the reaction Ni(CH2CHCH2)(Cp)* → Ni(CH2CHCH)(Cp)* + H* on Ni/Si-terminated NiSi(111) precovered with 1.9 (Cp) per nm² (slab cell with a surface area of 1.54 nm²) was studied in optB88-vdW//rev-vdW-DF2 (remark: the same calculation in rev-vdW-DF2 missed its lab check on clean surfaces' barriers; the clean surface was searched harder than the layer; the clean surface's cell may differ in width), where its transition-state destabilization relative to the clean surface, both energies referenced to the gas (positive = less stable) equals -0.65 eV.

Si impurity in ZrC (space group Fm-3m, cubic) (chemical-potential range limited by precipitation of the pure elements or by vacancies forming spontaneously, without other compounds as competing phases) was studied in r2SCAN meta-GGA (remark: this method missed its lab check; this route is in doubt), where its equilibrium activation energy for diffusion by the Zr vacancy mechanism, relative to its most stable site (Zr-rich limit) equals 12.33 eV and its equilibrium activation energy for diffusion by the Zr vacancy mechanism, relative to its most stable site (C-rich limit) equals 8.90 eV.

Within optB88-vdW//rev-vdW-DF2, the elementary step CH₃OH* → CH₂OH* + H* on O-covered Ru(10-15) with 8.9 preadsorbed O atoms per nm² (slab cell with a surface area of 1.35 nm²) (remark: not checked against measurements; the search may have missed a lower arrangement of the layer) is found to have a reaction energy E_rxn, non-interacting separate adsorbates of 0.63 eV.

substitutional N on an O site with added H near the amorphous HfO₂/amorphous InGaZn₄O₇ interface (distance from interface 1 into the amorphous InGaZn₄O₇: 6.7 Å) was studied in HISS (remark: one site in one model; the passivant doesn't stay bonded at the defect; includes a wider rearrangement of the stack; an unsure charge correction; its depth differs with its charge; the same calculation in HSE06 missed its lab check), where its (+6/0) charge transition level above the VBM of amorphous InGaZn₄O₇ equals 2.35 eV.

the reaction Si2Cl6* → SiCl2SiCl3* + Cl* on Si-terminated PtSi(011) (axes b < a < c) precovered with 3.8 PF3 per nm² (slab cell with a surface area of 1.58 nm²) was studied in optB88-vdW//rev-vdW-DF2 (remark: the same calculation in rev-vdW-DF2 missed its lab check on clean surfaces' barriers; the layer has a lower arrangement that the search missed; the surface itself rearranges; DFT didn't follow the whole path; it binds differently on the clean surface), where its transition-state destabilization relative to the clean surface, both energies referenced to the gas (positive = less stable) equals 0.22 eV.

One H2O molecule in amorphous GeS2 (at one cell's lowest site, centred 2.41 Å from the nearest atom of the undisturbed glass, closest contact H to S 2.14 Å) was studied in r2SCAN on r2SCAN+rVV10 geometries (remark: not checked against measurements; a learned potential made the glass; bonds of the glass change), where its dissolution energy (referenced to the free gas, negative if favorable) equals -0.47 eV.

Interstitial vanadium diffusion in zincblende SiC (path: the lowest for long-range travel, charge +2) was studied in HSE06 hybrid DFT (remark: a change of spin could lower the barrier; a rival form or path lies close; not checked against measurements), where its lowest eigenvalue of the saddle-point elastic dipole tensor relative to the orientation-averaged ground state (positive for lattice expansion) equals -12.8 eV, its middle principal value of the elastic dipole difference between the transition state and the orientational average of the ground state, positive for expansion equals 3.6 eV and its highest principal value of the activation elastic dipole tensor (saddle point minus orientation-averaged ground state, positive for expansion) equals 19.1 eV.

Within PBE0-D3(BJ)/SMD//B3LYP-D4, aqueous-phase silicon–nitrogen bond hydrolysis assisted by HF in silicon nitride modeled as the Si(OH)₃-NH₂ cluster (extra explicit waters: 3, etchant: 1 M, mechanism: associative, path: alternative to the lowest found) (remark: this method missed its lab check; ωB97M-V's Si-N barriers are far below those from measured etch rates) is found to have an activation free energy at 25 °C (largest rise from the reactants or any earlier minimum) of 21.3 kJ mol⁻¹.